| Formula | Symmetry | System | Functional | Remark | Result |
|---|---|---|---|---|---|
| Na5Pr4Si4O16F | I-4 | substitutional sulfur impurity at the fluorine site (S_F) | r2SCAN with HSE06 band edges | further charges may be stable; 4f levels left out | transition level above valence band (+3/+1) 1.50 eV; transition level below conduction band (+3/+1) 4.74 eV; transition level above valence band (+1/-1) 2.29 eV; transition level below conduction band (+1/-1) 3.95 eV |
| beta-Li3TaO4 | C2/c | antisite lithium on the tantalum sublattice (Li_Ta) | r2SCAN with HSE06 band edges | - | transition level above valence band (+3/+2) 0.84 eV; transition level below conduction band (+3/+2) 5.37 eV; transition level above valence band (+2/+1) 1.27 eV; transition level below conduction band (+2/+1) 4.94 eV; transition level above valence band (-1/-2) 2.52 eV; transition level below conduction band (-1/-2) 3.70 eV |